First-principles data

acidic Si–O hydrolysis (cluster: Si(CH₃)(OH)₂-OSiH₃, model for: low-k SiCOH, etchant: aq. H₃O⁺), 3 further explicit waters, etchant at 1 mol/L, associative path by ωB97M-V/SMD//B3LYP-D4 (remark: this method missed its lab check; probably too high, as the hydronium must stay beside the bond) => ΔG_RC relative to isolated reactants (T = 25 °C) 31.3 kJ/mol, free energy of TS1 with respect to the isolated reactants at 25 °C (Si–O formation with 2 H transfers) 87.1 kJ/mol, Gibbs free energy of the intermediate (adduct) relative to the separated reactants at 25 °C 86.4 kJ/mol, Gibbs energy of the Si–O cleavage/H-transfer transition state TS2 at 25 °C relative to the reactants at infinite separation 87.7 kJ/mol, free energy of the product complex with respect to the isolated reactants at 25 °C 45.2 kJ/mol